Q: What does LDA give for the (100) surface of ZrO2 (space group P42/nmc) (10.7 Å film)?
A: The average nearest-neighbor distance ⟨d_NN⟩ is 2.023 angstrom, the height difference between the highest and lowest nuclei in the film is 9.336 angstrom and the minimum distance between any two atoms is 1.993 angstrom.

Q: What does LDA give for the (11-20) surface of CoAl (space group P-6m2) (5.4 Å film)?
A: The calculated band gap E_g is 0.0 eV.
Experiment gives bulk CoAl (Pm-3m) a band gap of 0 eV (metallic, no gap).

Q: What does PBE give for WSiC2 (space group P63mc)?
A: The unit cell dimension a is 3.106 angstrom and the c-axis length is 11.29 angstrom.

Task: estimate the RPBE+D3 result for the (10-10) face of hexagonal cadmium telluride (11.9 Å thick) (remark: doubtful: it includes the strain energy of another functional's geometry).
Answer: surface energy 0.3 J m-2

Q: What does PBE give for the (001) surface of MgSiO3 (space group C2/m) (5.6 Å film)?
A: The surface energy is 1.2 J m-2.

Q: What does PBEsol give for Ti2PtNiSi2 (space group P2_1/m)?
A: The ΔH_f is -1.0 eV/atom.

Task: estimate the PET-OMAD-S (machine-learned potential) result for VW2 (space group Fmmm).
Answer: wavenumber of the lowest-lying optical phonon at the Brillouin zone centre (negative if imaginary) 115.5 cm⁻¹

Q: What does PET-OMat-S (machine-learned potential) give for the (0001) surface of hcp Ag (space group P63/mmc) (9.6 Å film)?
A: The surface energy is 0.7 J m-2.
As measured, Ag (Fm-3m) has a mean surface energy of 1.14 J/m².